First-principles data

NbNiS2 in #14 by r2SCAN+rVV10 -> interband ε2 (3 eV) 11, interband ε2 (5 eV) 6.1
Sr2LaGe6 in #191 by r2SCAN -> interband ε2 (3 eV) 8.7, interband ε2 (5 eV) 6.7
Hf2Au8Al in #71 by r2SCAN -> interband ε2 (0.5 eV) 47, interband ε2 (0.75 eV) 44, interband ε2 (1 eV) 39, interband ε2 (1.25 eV) 34, interband ε2 (1.5 eV) 30, interband ε2 (2 eV) 20
Hf2RuSi2 in #12 by r2SCAN -> interband ε2 (3 eV) 15, interband ε2 (5 eV) 10
ZnIn2Sn in #123 by r2SCAN -> interband ε2 (0.5 eV) 101, interband ε2 (0.75 eV) 66, interband ε2 (1 eV) 63, interband ε2 (1.25 eV) 47, interband ε2 (1.5 eV) 34, interband ε2 (2 eV) 14
Zr2CrCo3 in #166 by r2SCAN -> interband ε2 (3 eV) 17, interband ε2 (5 eV) 9.2
BaAuIn2Sn in I4mm by r2SCAN -> interband ε2 (3 eV) 12, interband ε2 (5 eV) 4.6
SrIr2Al5 in #71 by r2SCAN -> interband ε2 (0.5 eV) 62, interband ε2 (0.75 eV) 44, interband ε2 (1 eV) 32, interband ε2 (1.25 eV) 28, interband ε2 (1.5 eV) 20, interband ε2 (2 eV) 11
YHf2Ru3 in #123 by r2SCAN -> interband ε2 (3 eV) 13, interband ε2 (5 eV) 12
Y2Rh3Zn in #166 by r2SCAN -> interband ε2 (0.5 eV) 46, interband ε2 (0.75 eV) 47, interband ε2 (1 eV) 41, interband ε2 (1.25 eV) 36, interband ε2 (1.5 eV) 32, interband ε2 (2 eV) 24
RhCuAgZn in #216 by r2SCAN -> interband ε2 (3 eV) 12, interband ε2 (5 eV) 5.3
Ti3Cu4 in #139 by r2SCAN -> interband ε2 (0.5 eV) 22, interband ε2 (0.75 eV) 18, interband ε2 (1 eV) 30, interband ε2 (1.25 eV) 26, interband ε2 (1.5 eV) 32, interband ε2 (2 eV) 26
Sr3La3ScTe8 in R-3m by r2SCAN+rVV10 -> interband ε2 (0.5 eV) 4.4, interband ε2 (0.75 eV) 1.5, interband ε2 (1 eV) 0.74, interband ε2 (1.25 eV) 0.61, interband ε2 (1.5 eV) 1.5, interband ε2 (2 eV) 0.54
CePtAl5 in P4/mmm by r2SCAN -> interband ε2 (3 eV) 13, interband ε2 (5 eV) 13
Ca2MgIr2Al in #72 by r2SCAN -> interband ε2 (0.5 eV) 54, interband ε2 (0.75 eV) 41, interband ε2 (1 eV) 35, interband ε2 (1.25 eV) 26, interband ε2 (1.5 eV) 23, interband ε2 (2 eV) 18
Ca2LaInTe4 in #10 by r2SCAN+rVV10 -> interband ε2 (0.5 eV) 0.05, interband ε2 (0.75 eV) 0.24, interband ε2 (1 eV) 0.28, interband ε2 (1.25 eV) 0.17, interband ε2 (1.5 eV) 0.56, interband ε2 (2 eV) 2.9
Cs2CoBr4Cl2 in #71 by r2SCAN+U+rVV10 -> interband ε2 (0.5 eV) 13, interband ε2 (0.75 eV) 6.7, interband ε2 (1 eV) 4.9, interband ε2 (1.25 eV) 1.8, interband ε2 (1.5 eV) 0.68, interband ε2 (2 eV) 0.40
CaMgPt2Si2 in #164 by r2SCAN -> interband ε2 (0.5 eV) 18, interband ε2 (0.75 eV) 25, interband ε2 (1 eV) 15, interband ε2 (1.25 eV) 16, interband ε2 (1.5 eV) 14, interband ε2 (2 eV) 8.0
WRhB in Cmcm by r2SCAN -> interband ε2 (3 eV) 23, interband ε2 (5 eV) 10
Chevrel phase LuMo6S8 by r2SCAN -> interband ε2 (3 eV) 14, interband ε2 (5 eV) 13
Ca4MgPt in #216 by r2SCAN -> interband ε2 (0.5 eV) 99, interband ε2 (0.75 eV) 41, interband ε2 (1 eV) 21, interband ε2 (1.25 eV) 17, interband ε2 (1.5 eV) 16, interband ε2 (2 eV) 7.4
Mo2Cr in P-3m1 by r2SCAN -> interband ε2 (3 eV) 26, interband ε2 (5 eV) 16
YAg2Au4Al in #166 by r2SCAN -> interband ε2 (3 eV) 6.7, interband ε2 (5 eV) 5.9
Ti2Co2Pt in #127 by r2SCAN -> interband ε2 (0.5 eV) 91, interband ε2 (0.75 eV) 51, interband ε2 (1 eV) 40, interband ε2 (1.25 eV) 33, interband ε2 (1.5 eV) 30, interband ε2 (2 eV) 24
La3Zn3In2 in #63 by r2SCAN -> interband ε2 (3 eV) 9.2, interband ε2 (5 eV) 7.8
Mg2Ni3Al in #194 by r2SCAN -> interband ε2 (0.5 eV) 66, interband ε2 (0.75 eV) 53, interband ε2 (1 eV) 39, interband ε2 (1.25 eV) 30, interband ε2 (1.5 eV) 23, interband ε2 (2 eV) 16
YMg3Ir in P21/m by r2SCAN -> interband ε2 (0.5 eV) 81, interband ε2 (0.75 eV) 56, interband ε2 (1 eV) 41, interband ε2 (1.25 eV) 29, interband ε2 (1.5 eV) 22, interband ε2 (2 eV) 15
Zr5Pb3Sn in #193 by r2SCAN -> interband ε2 (3 eV) 18, interband ε2 (5 eV) 13
ScTiCu4GaAl in P4/mmm by r2SCAN -> interband ε2 (0.5 eV) 33, interband ε2 (0.75 eV) 21, interband ε2 (1 eV) 17, interband ε2 (1.25 eV) 24, interband ε2 (1.5 eV) 22, interband ε2 (2 eV) 13
Mg6PdGa2 in #189 by r2SCAN -> interband ε2 (3 eV) 9.6, interband ε2 (5 eV) 2.4
Ir4PtIn5 in #123 by r2SCAN -> interband ε2 (0.5 eV) 41, interband ε2 (0.75 eV) 22, interband ε2 (1 eV) 19, interband ε2 (1.25 eV) 17, interband ε2 (1.5 eV) 14, interband ε2 (2 eV) 12
TiTaNb2 in #123 by r2SCAN -> interband ε2 (3 eV) 18, interband ε2 (5 eV) 18